DFT results

Formula & Symmetry & Method & Near-Fermi-level density of states (DOS, window half-width ≈ 0.2 eV) [states/eV per atom] & Mean Fermi velocity ⟨v$_F$⟩ [10⁵ m/s] \\
\hline
B2 VRu & Pm-3m & r²SCAN & 1.486 & 3.237 \\